DFT results

Calculations on AlCl3 on the (111) surface of iridium precovered with 4.8 AlCl species per nm² (supercell area of 1.03 nm²) with RPBE//rev-vdW-DF2 (remark: the same calculation in rev-vdW-DF2 missed its lab check on clean surfaces; an adsorbed state may be short-lived) yield an adsorption energy (negative if bound) of -0.54 eV and a change in adsorption energy from the clean surface (positive if weaker) of 0.29 eV.
With rev-vdW-DF2//r2SCAN+rVV10, we obtain for CO2 precursor or reactant on an unpassivated monoclinic HfO2(001) surface (undissociated, 0.95 molecules/nm²) (remark: the surface is metastable, as it has a lower form) an adsorption energy (negative if bound) of -1.85 eV.
With HSE06-D3//r2SCAN+rVV10, we obtain for CO2 on the clean bixbyite Y2O3(111) surface (undissociated, 0.52 molecules/nm²) an adsorption energy (negative if bound) of -1.80 eV.
With rev-vdW-DF2, we obtain for SiMe3(NHSiMe3) adsorbed on θ-TaN(0001), with a full layer of NH in the places of the next N (undissociated, 1.12 molecules/nm²) (remark: not checked against measurements; an idealized termination) an adsorption energy (negative if bound) of -0.66 eV.
With optB88-vdW//rev-vdW-DF2, we obtain for SiH3OCH(CH3)2 on Si/Ti-terminated Ti5Si3(0001) (remark: the same calculation in rev-vdW-DF2 missed its lab check; the program warned about an electronic state) an adsorption energy (negative if bound) of -2.93 eV and a formation energy (against CH4(g), H2O(g), SiH4(g) and H2(g)) of -1.56 eV.
Calculations on SiCl2I2 on Si-terminated Mo5Si3(110) with rev-vdW-DF2 (remark: this method missed its lab check) yield an adsorption energy (negative if bound) of -0.77 eV and a formation energy (against HCl(g), SiH4(g), HI(g) and H2(g)) of -3.64 eV.
Calculations on NbBr5 adsorbed on Si-terminated NbSi2(10-12) precovered with 3.3 N(CH3)2 per nm² (1.53 nm² cell) with optB88-vdW//rev-vdW-DF2 (remark: the same calculation in rev-vdW-DF2 missed its lab check on clean surfaces; the layer rearranges into a higher form than its reference, and a lower one may exist; it may split as it lands; the search may have missed a lower arrangement of the layer) yield an adsorption energy (negative if bound) of -1.58 eV.
Calculations on Al(N(CH3)2)3 adsorbed on Al-terminated θ-CuAl2(001) precovered with 1.1 iPr-amd per nm² (1.83 nm² cell, iPr-amd: N,N'-diisopropylacetamidinate) with optB88-vdW//rev-vdW-DF2 (remark: the same calculation in rev-vdW-DF2 missed its lab check on clean surfaces; the surface itself rearranges) yield an adsorption energy (negative if bound) of -2.84 eV and a change in adsorption energy from the clean surface (positive if weaker) of -0.04 eV.